Calculated properties

a-SiO2 (4.1 OH/nm²), tricarbonyl(2,3-dimethylbutadiene)ruthenium adsorbed on a full inhibitor layer of bis(dimethylamino)dimethylsilane (bound by SiMe2(NMe2)2 + H* → SiC4H12N* + C2H7N; 2.1 per nm²), less one molecule per cell,, A = 1.45 nm² per cell
functional: r2SCAN+rVV10
remark: not checked against measurements; one patch of a glass that a learned potential made; the reference layer relaxed to a lower form; the slab has a lower form
molecular adsorption energy (negative if bound): -0.64 eV